First-principles data

Formula & Symmetry & System & Theory & Outward shift δz of outer Au atoms with respect to mid-slab [Å] \\
\hline
V3Au2 & I4/mmm & (001) surface, ending in Au over V & r²SCAN & 0.01 \\